First-principles data

r2SCAN meta-GGA run on tetragonal Ga3AlMg4Ba4 [I4mm] finished: formation energy referenced to the P4/nmm phases of BaMgGa and BaMgAl = 1.17 meV/atom
WC run on Ba4Mg4Al3Ga [I4mm] (remark: doubtful: it includes the strain energy of another functional's geometry) finished: formation energy referenced to the P4/nmm phases of BaMgGa and BaMgAl = 1.13 meV/atom